1. Al<sub>5</sub>P<sub>4</sub>As in R3m, no. 160: DFT (PBE) hole mass (harmonic mean over directions) 0.365 m_e, shear modulus (Hill average) 45.60 GPa, Young's modulus (Hill average) 114.8 GPa, elastic constant C11 148.9 GPa, elastic constant C12 49.42 GPa